DFT results

crystal	symmetry	case	theory	remark	result
HfZrO₄	Pc	tungsten-vacancy pair (W_Hf–V_Hf), polar orthorhombic phase, Hf and Zr in alternate (001) planes, charge -1, spin 1/2, about C1 symmetry, nucleus: W with 7 O at 1.74 to 2.30 Å, part of the defect, 3.67 Å from the atom with the most spin	r2SCAN on HSE06 geometries	this charge is never the stable one	net spin within the atom's Voronoi cell -0.001 electrons
RuAl	Pm-3m	Re migration by the vacancy mechanism, on Al's site, paired with a vacancy of Al, rich limits set by the pure elements or spontaneous vacancies, ignoring other compounds	PBEsol on r2SCAN geometries	the same calculation in r2SCAN missed its lab check; the vacancy wasn't relaxed in its final electronic state; diffusion in real samples may be far faster	Q with thermal equilibrium vacancies (Ru-rich limit) 7.12 eV; Q with thermal equilibrium vacancies (Al-rich limit) 8.37 eV
amorphous 10:1:1 indium-gallium-zinc oxide	-	Zn atom (bonded to 5 O; to 4 O without the defect; 3.51 Å from the defect) at an O vacancy holding one H (charge -1; as H on metal; the missing O was bonded to 2 In and 1 Ga; nearest metals In at 1.6 Å, In at 2.1 Å, Ga at 2.4 Å, Zn at 3.6 Å and In at 3.9 Å)	r2SCAN	not checked against measurements; a learned potential made the glass; it may ionize in a larger cell; metals trap two of the electrons, and in HSE06 such forms are almost never as stable as charge +1; without the cell's charged background, about 0.2 eV higher per unit of positive charge; with the core hole its sign may differ	initial-state chemical shift of the Zn 1s binding energy from its mean in the defect-free film -0.32 eV; Zn 1s binding energy shift without final-state effects, relative to the same atom in the absence of the defect -0.36 eV
zinc-blende GaAs	-	nitrogen-selenium pair (N_As–Se_As), charge 0, spin 1/2, about Cs symmetry, nucleus: Ga with 1 N at 2.07 Å and 3 As at 2.49 to 2.50 Å, 3.29 Å from the atom with the most spin	r2SCAN on HSE06 geometries	this charge is never the stable one; the cell is far too small for this state	net spin within the atom's Voronoi cell 0.030 electrons
MFM capacitor at 0 V (ferroelectric: tetragonal P4mm BaTiO₃ (001), both electrodes: Pt (001))	-	17 cation planes thick, ending in TiO2, fcc Pt strained to fit the film, abrupt single-domain model, with Nb in place of all the outermost cations at its top interface, polarized toward the top interface, at the interface that the polarization points toward	r2SCAN+rVV10	not checked against measurements	film–electrode spacing, measured from the outermost cations to the first electrode plane 2.49 Å; buckling Δz of the first electrode plane 0.15 Å; areal Bader charge density of the nearer half of the electrode -2.65 e/nm²; Bader atomic charge averaged over the film's outermost O atoms -1.23 e; largest outward offset of the film's O from its terminal cation layer -0.37 Å
vapor-phase conversion of WO₂Cl₂ and GeH₄ into WH(O)₂Cl and GeH₃Cl by exchange of ligands	-	-	PW6B95-D3(BJ)//ωB97X-D3(BJ)	not checked against measurements	enthalpy of reaction at 298 K 63.6 kJ mol⁻¹
corundum (Al₂O₃)	-	gallium-vacancy pair (Ga_Al–V_Al), charge -1, spin 1, about C1 symmetry, nucleus: O with 3 Al at 1.87 to 1.99 Å, 7.0 Å from the atom with the most spin	r2SCAN on HSE06 geometries	-	¹⁷O CQ -11.1 MHz; net spin within the atom's Voronoi cell 0.702 electrons
bare monoclinic WO3(001)	-	band of the antisymmetric Mo-O stretch of O bonded to Mo and W (mixed with the W-O stretch of O bonded to Mo and W; one mode per cell) at the reacting site after the step MoO2Cl2 → MoO2Cl* + Cl*, 1.1 nm² cell	r2SCAN+rVV10	the product may have lower forms	average interatomic distance in the bonds that stretch 1.814 Å; longitudinal interatomic force constant (Cartesian IFC) of the bond 26.3 eV/Å²
2H-AlN	-	silicon-titanium pair (Si_Al–Ti_Al), charge +1, spin 1/2, about C1 symmetry, nucleus: Al with 4 N at 1.87 to 1.95 Å, 3.17 Å from the atom with the most spin	DD-PBE0 on HSE06 geometries	-	net spin within the atom's Voronoi cell 0.007 electrons
gas-phase protolysis Ni(CH2CHCH2)Cp + CH3SH → Ni(CH2CHCH2)(CH3S) + CpH	-	-	transition-state theory with Eckart tunneling on ωB97M-V//ωB97X-D3(BJ)	this method missed its lab check on rates; part of the path wasn't followed, so the barrier may be higher	log10 of the per-collision reaction probability at 100 °C in the high-pressure limit -14.7; log10 of the per-collision reaction probability at 200 °C in the high-pressure limit -12.7; log10 of the per-collision reaction probability at 300 °C in the high-pressure limit -11.4; log10 of the per-collision reaction probability at 400 °C in the high-pressure limit -10.5
aqueous Si-O scission with the H₃PO₄/H₃O⁺ pair as the etchant (Si(OH)₂F-OSi(OH)₃ cluster for SiO₂)	-	3 extra explicit H2O, [preassociated etchant] = 1 M, associative mechanism	ωB97M-V/SMD//B3LYP-D4	this method missed its lab check	gas-phase electronic component of the free-energy barrier at 25 °C -27.3 kJ mol⁻¹; continuum solvation contribution to the Gibbs energy of activation at 25 °C 5.7 kJ mol⁻¹; zero-point correction to the Gibbs free energy barrier at 25 °C 16.3 kJ mol⁻¹; thermal contribution to the activation enthalpy (excluding zero-point energy) at 25 °C -7.9 kJ mol⁻¹
SiMe4 adsorbed on bare β-Si3N4(0001)	-	coverage 0.67 per nm², intact	HSE06-D3//r2SCAN+rVV10	not checked against measurements; the surface is metastable, as it has a lower form; at best metastable, as a reacted form is lower in r2SCAN+rVV10	adsorption energy (negative if bound) -1.36 eV